1. Sn2CuCo(10-10) surface (No. 164), slab thickness = 3.4 Å: DFT (LDA) net magnetic moment 0.21 μB per atom
2. Ca5As4P4(010) surface (No. 12), slab thickness = 18.1 Å: HISS computed band gap 2.14 eV
3. Rh3Nb2Ta (No. 123), neutral point defect Ta_Nb, 24 atoms per supercell: DFT-PBEsol density of states within about 0.4 eV of the Fermi level 0.790 states/eV per atom
4. GeTe2 (I-42d): DFT-r2SCAN computed gap between filled and empty levels 0.000 eV
5. AlIr2NbCa (No. 22): DFT-r2SCAN density of states within about 0.4 eV of the Fermi level 0.686 states/eV per atom
6. Pt2Rh5 (No. 139), neutral point defect Va_Rh (site 3 of 3), 35 atoms per supercell: SOGGA density of states within about 0.4 eV of the Fermi level 1.460 states/eV per atom
7. Co3Fe2Mn(010) surface (No. 65), slab thickness = 4.0 Å: DFT-PBEsol mean distance to the nearest neighbour 2.351 Å, distance between the film's outermost nuclei 2.196 Å, shortest distance between two atoms 2.282 Å
8. Nb2YB6(10-10) surface (No. 191), slab thickness = 4.7 Å: DFT-PBEsol work function 4.88 eV